DFT results

- Ni (nickel) in Fm3̄m, No. 225, A-type step on the (111) surface, obtained from the unreconstructed stepped (335) surface with single-layer steps and 7.8 Å terraces: r2SCAN+rVV10 on rescaled PBEsol geometries (remark: such dipoles came out smaller than the few measured ones) step dipole moment per repeat unit (positive when it reduces the work function) 0.120 D